Calculated properties

Ag on the Al site at the (101)[010] symmetric tilt grain boundary in θ-CuAl$_{2}$, Γ = 1/0.92 atoms/nm² / RPBE (remark: not checked against measurements; a lower structure of the clean boundary exists) / impurity segregation energy at the most favourable site with respect to a substitutional lattice site in bulk CuAl$_{2}$ (negative = exothermic) -0.28 eV
hydroxylated wurtzite ZnO(0001) with 5.6 bridging OH/nm², reaction O-H* + SiH3(NiPr2) → O-SiH3* + HNiPr2 (first ligand exchange), 1.08 nm² surface cell / RPBE//r²SCAN+rVV10 (remark: not checked against measurements; the polar slab has an unscreened field) / reaction energy ΔE, separated reactants → separated products -0.03 eV / E$_{rxn}$ at the most stable site found (separated products vs. separated reactants) -0.84 eV / E$_{rxn}$ with the gaseous product still adsorbed, relative to the separated reactants 0.31 eV / E$_{des}$ of the gaseous product -0.35 eV
amorphous Ta$_{2}$O$_{5}$ at a coverage of 4.7 OH/nm² after conversion of one O-H* site to O-Ru(EtCp)* by Ru(EtCp)₂ with release of EtCpH, reaction Ru(EtCp)* + H2 → RuH(EtCp)* + H* (with that H on an atom that held the fragment), lateral cell area 1.27 nm², under 10 Pa of gas / transition-state theory on ωB97M-V//r²SCAN+rVV10 (remark: not checked against measurements; one patch of a glass that a learned potential made; the adsorbed molecule has a nearly broken bond; the slab has a lower form) / Arrhenius activation energy E$_{a}$ with the adsorbed state as initial state, T = 250 °C 1.38 eV / log10[k(250 °C)/s⁻¹] for the adsorbed precursor state reacting -0.4 / log10 of the site-normalized forward reaction rate in s⁻¹ at 250 °C, treating the reaction as irreversible -6.3
single Bi atom on free-standing ML 1T-ZrS$_{2}$ with a top-bottom S vacancy pair at the shortest possible separation / r²SCAN+rVV10 (remark: not checked against measurements; may not be converged; the empty opening is metastable; leaving the opening costs more) / energy barrier for passing through the monolayer from the landing site 2.00 eV
fully oxygen-covered TiN(111), with the O adatoms extending the N sublattice and a third of them carrying H, reacted N2O (split into N2 (with no bond to the surface) and O (on Ti)), at a coverage of 1.08/nm² / r²SCAN on r²SCAN+rVV10 geometries (remark: an idealized termination; other products may be lower) / work function after adsorption 4.41 eV
a-InGaZnO$_{4}$ model prepared by cooling at 270 K/ps, In atom (bonded to 6 O; 3.89 Å from the defect) at interstitial H (charge -1; as H on metal; nearest metals Zn at 1.7 Å, In at 1.8 Å, Ga at 2.5 Å, Zn at 3.3 Å and Zn at 3.3 Å) / DFT-r2SCAN (remark: such values missed their lab check, which had only other elements; a learned potential made the glass; usually not the lowest form at this charge) / ¹¹⁵In NQCC (C_Q) 210 MHz / EFG tensor asymmetry 0.37
clean NiAl(110), surface Al atom (bonded to 6 Ni and 4 Al, and to I of the adsorbate; 0.1 Å above the adsorbate-free surface's top heavy atom; one of 2 alike) beside intact adsorbed TiI4, at a coverage of 1.08/nm² / PBEsol ΔSCF on r²SCAN+rVV10 geometries (remark: its lab check passed, but had no case like this; its calibration, in a metal, may not carry over; at best metastable, as a reacted form is lower) / Al 2p3/2 XPS peak position on a Fermi-referenced binding-energy scale calibrated with one measured line 72.75 eV
Mo (Im$\bar{3}$m), brittle cleavage parallel to the (110) crystallographic plane, split where the atomic layer spacing is 2.23 Å / DFT-r2SCAN / unrelaxed separation energy at an opening displacement of 0.15 Å 0.181 J/m2 / unrelaxed separation energy at an opening displacement of 0.3 Å 0.572 J/m2 / unrelaxed separation energy at an opening displacement of 0.45 Å 1.092 J/m2 / unrelaxed separation energy at an opening displacement of 0.6 Å 1.669 J/m2 / unrelaxed separation energy at an opening displacement of 0.8 Å 2.443 J/m2 / unrelaxed separation energy at an opening displacement of 1.05 Å 3.326 J/m2